When N2 Te1 Th2 (001) [I4/mmm] (terminated by a half-occupied layer of Te, with Th beneath, from the bulk band edges) is calculated with HSE06, the electron affinity is 3.84 eV.
We ran HSE06 on the (1110) surface of Mg5TeSe4 [I-4m2] (ending in Mg5TeSe4 over Mg5TeSe4, from the bulk band edges) and found that its electron affinity is 3.32 eV.
When double perovskite Sr₂GdRuO₆ (010) (O-terminated, with O and Sr beneath, from the bulk band edges) is calculated with r2SCAN, the electron affinity is 4.35 eV.
When B1 Ca1 Ga1 O4 (110) [Ccc2] (Ca-terminated, with O and B beneath, from the bulk band edges) is calculated with HSE06, the electron affinity is 0.91 eV.
We ran r2SCAN on the (110) surface plane of clinoenstatite (magnesium metasilicate) [P2₁/c] (terminated by 2 O, with 2 Mg beneath, from the bulk band edges) and found that its electron affinity is 2.26 eV.
When the (001) surface plane of NaLiCO₃ (sodium lithium carbonate) [P1] (Li-terminated, with Li and O beneath, from the bulk band edges) is calculated with HSE06, the electron affinity is -0.27 eV.
We ran r2SCAN on Al2 Be1 N4 Si1 (110) [I-42m] (BeSiN₂-terminated, with Al₂N₂ beneath, from the bulk band edges) and found that its electron affinity is 3.23 eV.
We ran r2SCAN on BaSi2-type strontium digermanide (001) (Sr-terminated, with 2 Ge beneath, from the bulk band edges) and found that its electron affinity is 2.45 eV.
When Ca1 La1 P1 S1 (11-20) [R3m] (Ca1 La1 P1 S1-terminated, with Ca1 La1 P1 S1 beneath, from the bulk band edges) is calculated with r2SCAN+rVV10, the electron affinity is 3.18 eV.
We ran HSE06 on the (210) surface of CsLiCdP2O7 [Pmc21] (ending in half a plane of O over half a plane of Cs2Li4O4, half a plane of O and O, from the bulk band edges) and found that its electron affinity is 2.09 eV.
We ran r2SCAN+U on h-ferrosoferric oxide (001) [Cmcm] (FeO-terminated, with O beneath, from the bulk band edges) and found that its electron affinity is 4.51 eV.
When Al4 Cr2 O9 (01-11) [P-3c1] (terminated by a half-occupied layer of O, with Al, a half-occupied layer of O and O beneath, from the bulk band edges) is calculated with HSE06, the electron affinity is 1.82 eV.